crystal, symmetry, case, functional, remark, result
tetragonal Ca2Cu4ZnGe3, P-4m2, "Ge_{Ca} (q = 0), relative to the pure elements, supercell of 30 atoms", PBEsol, -, formation energy 2.90 eV
BaAg2GaSn, P4/nmm, "Mg substituting for Sn, 25% Mg", HSE06, doubtful, density of states within about 0.4 eV of the Fermi level 0.393 states/eV per atom
tetragonal BaIn3Bi, I4mm, "(100) face, 9.8 Å slab", PBEsol, "doubtful: the cells may differ in a second way, such as a distortion that only some of them made, so their differences needn't come from the stated change", surface energy 0.43 J/m²
hexagonal Sc3Pt3CuGe2, P-62m, "(10-10) face, 11.4 Å slab", PET-MAD-S 1.6 (machine-learned potential), -, surface energy 1.85 J/m²
monoclinic Mg8Al15Ge, C2, -, r²SCAN, -, lattice constant a 5.929 Å; lattice constant b 24.47 Å; lattice constant c 5.924 Å
tetragonal Sr2Pd4SnSb3, P-4m2, "Vac_{Sb} (q = 0) (4-fold site), supercell size: 30 atoms", PBEsol, -, density of states within about 0.4 eV of the Fermi level 0.507 states/eV per atom
rhombohedral titanium(IV) telluride (TiTe2), R-3m, "Te_{Ti} (q = 0), supercell size: 36 atoms", r²SCAN+D3(BJ), -, mean outward shift of the defect site's first shell of neighbours 0.164 Å; largest shift of a host atom 0.188 Å
tetragonal RbAuC2, P4/mmm, "Cu_{i} (q = 0), relative to the pure elements, supercell of 32 atoms", PBEsol, -, formation energy 1.39 eV
Fe2Pd6Ag, -, "(001) film, about 8 Å thick (on the ordered crystal's own axes)", PBEsol+SOC, -, "density of states within about 0.2 eV of the Fermi level 0.743 states/eV per atom; largest spin moment on one atom 3.349 μB; largest orbital moment on one atom, in size 0.080 μB"
Ir2Si, Fm-3m, "(111) surface, 12.9 Å film", HSE06, -, density of states within about 0.2 eV of the Fermi level 0.539 states/eV per atom
orthorhombic antimony thiophosphate (SbPS4), C2221, "(110) face, 10.9 Å slab", r²SCAN, "doubtful: the cells may differ in a second way, such as a distortion that only some of them made, so their differences needn't come from the stated change", theoretical band gap 2.29 eV
trigonal RbMgIrCl6, P312, "(11-20) face, 12.5 Å slab", TASK, -, electron affinity 4.80 eV